First-principles data

[rev-vdW-DF2] one Pd atom filling a monovacancy 5.4 Å beneath the Cu(100) surface: height of Pd above the clean surface's top atoms = -5.33 Å, displacement of Pd from the lattice site = 0.03 Å, distance from Pd to the nearest Cu = 2.58 Å, Bader charge of Pd = -0.38 e, largest displacement of a host atom = 0.07 Å
[rev-vdW-DF2] Pd substituting for one Mo atom at a depth of 0.6 Å in Si-terminated Mo3Si(110): height of Pd above the clean surface's top atoms = -0.41 Å, displacement of Pd from the lattice site = 0.25 Å, distance from Pd to the nearest Si = 2.52 Å, distance from Pd to the nearest Mo = 2.75 Å, Bader charge of Pd = -0.45 e, largest displacement of a host atom = 0.05 Å
[rev-vdW-DF2] Pd_Ir in IrAl(110) (Al/Ir-terminated, site depth 4.4 Å): height of Pd above the clean surface's top atoms = -4.41 Å, displacement of Pd from the lattice site = 0.01 Å, distance from Pd to the nearest Al = 2.62 Å, distance from Pd to the nearest Ir = 2.97 Å, Bader charge of Pd = -1.27 e, largest displacement of a host atom = 0.04 Å
[rev-vdW-DF2] Pd_Mo in MoSi2(110) (tetragonal, Mo/Si termination, site depth 4.6 Å): height of Pd above the clean surface's top atoms = -4.51 Å, displacement of Pd from the lattice site = 0.05 Å, distance from Pd to the nearest Si = 2.64 Å, distance from Pd to the nearest Mo = 3.18 Å, Bader charge of Pd = -0.61 e, largest displacement of a host atom = 0.10 Å